First-principles data

1. CuSnO2 in No. 99: LDA+U mean density of states in a window of roughly ±0.2 eV centred on EF 0.463 states/eV per atom, average vF 3.118 10⁵ m/s
2. AuTlSe2 in I-4m2, (100) surface, 9.2 Å film: LDA mean density of states in a window of roughly ±0.2 eV centred on EF 0.405 states/eV per atom
3. Hf2NbN3 in No. 71: PBEsol mean density of states in a window of roughly ±0.2 eV centred on EF 0.313 states/eV per atom
4. ordered Hf0.5Zr0.5 in No. 187, (11-20) surface plane, 9.5 Å thick film: PBEsol (remark: doubtful) mean density of states in a window of roughly ±0.2 eV centred on EF 0.901 states/eV per atom